First-principles data

amorphous InGaZnO$_4$ (a-InGaZnO$_4$), O atom (bonded to 1 In, 1 Ga and 1 Zn; 3.10 Å from the defect) at an O vacancy holding one H (charge -1; as H on metal; the missing O was bonded to 2 In and 2 Zn; nearest metals Zn at 1.8 Å, Zn at 2.0 Å, In at 2.1 Å, In at 2.6 Å and Zn at 3.8 Å) / DFT-r2SCAN (remark: such values missed their lab check; a learned potential made the glass; it may ionize in a larger cell; metals trap two of the electrons, and in HSE06 such forms are almost never as stable as charge +1) / ¹⁷O C_Q: 5.96 MHz / quadrupolar asymmetry parameter η$_Q$: 0.33